First-principles data

r2SCAN run on monoclinic Gd3ONSe2 (C2/m, monoclinic), (20-1) slab, top layer O, then Gd finished: outward displacement of the outermost O atoms relative to the slab centre = -0.12 Å
r2SCAN run on orthorhombic YPtAl2 (Cmcm, orthorhombic), (001) slab, top layer Al, then YPt finished: outward displacement of the outermost Al atoms relative to the slab centre = -0.13 Å
r2SCAN run on Co3Ge4 (C2/m), (20-1) surface, ending in Ge over Ge and Co finished: outward displacement of the outermost Ge atoms relative to the slab centre = -0.32 Å
r2SCAN run on orthorhombic Na3LiP2O7 (C2221, orthorhombic), (001) slab, top layer a half-occupied layer of Na, then O finished: outward displacement of the outermost Na atoms relative to the slab centre = -0.39 Å
r2SCAN run on trigonal YHf2N3 (P-3m1, trigonal), (10-12) slab, top layer YHf2N3, then YHf2N3 finished: outward displacement of the outermost N atoms relative to the slab centre = 0.01 Å, outward displacement of the outermost Hf atoms relative to the slab centre = -0.16 Å, outward displacement of the outermost Y atoms relative to the slab centre = 0.05 Å
r2SCAN run on Tb4N2Se3 (C2/m), (001) surface, ending in half a plane of Se over Tb finished: outward displacement of the outermost Se atoms relative to the slab centre = 0.03 Å
r2SCAN+rVV10 run on CuHgInTe3 (Cm), (010) surface, ending in CuHgInTe3 over CuHgInTe3 finished: outward displacement of the outermost Cu atoms relative to the slab centre = -0.57 Å, outward displacement of the outermost Hg atoms relative to the slab centre = -0.59 Å, outward displacement of the outermost In atoms relative to the slab centre = -0.55 Å
r2SCAN run on L12 HfAl3 (Pm-3m, cubic), (110) slab, top layer a half-occupied layer of Al, then HfAl finished: outward displacement of the outermost Al atoms relative to the slab centre = -0.08 Å
r2SCAN+rVV10 run on orthorhombic LaScC (Pmmn, orthorhombic), (013) slab, top layer La, then Sc and C finished: outward displacement of the outermost La atoms relative to the slab centre = -0.46 Å
r2SCAN run on monoclinic Ba(BF4)2 (C2/m, monoclinic), (001) slab, top layer 2 F, then B finished: outward displacement of the outermost F atoms relative to the slab centre = -0.27 Å
r2SCAN run on Sc3AuGa5 (P-62m), (10-10) surface, ending in Sc over Ga finished: outward displacement of the outermost Sc atoms relative to the slab centre = -0.15 Å
r2SCAN run on triclinic AgScCr2O8·2H2O (P-1, triclinic), (010) slab, top layer H, then a half-occupied layer of O2H2 and O finished: outward displacement of the outermost H atoms relative to the slab centre = -0.13 Å
r2SCAN run on monoclinic Sr3MoO6 (P21/c, monoclinic), (010) slab, top layer O, then O and SrO finished: outward displacement of the outermost O atoms relative to the slab centre = -0.46 Å
r2SCAN run on orthorhombic NdRhSi2 (Cmcm, orthorhombic), (110) slab, top layer Nd, then Si finished: outward displacement of the outermost Nd atoms relative to the slab centre = -0.22 Å
r2SCAN run on tetragonal Nb5Cu4Si4 (I4/m, tetragonal), (100) slab, top layer a half-occupied layer of Si, then Nb finished: outward displacement of the outermost Si atoms relative to the slab centre = -0.02 Å
r2SCAN run on monoclinic ScHf2Zr3N6 (C2/m, monoclinic), (001) slab, top layer a half-occupied layer of ScHf2, then 3 N finished: outward displacement of the outermost Sc atoms relative to the slab centre = -0.13 Å, outward displacement of the outermost Hf atoms relative to the slab centre = -0.24 Å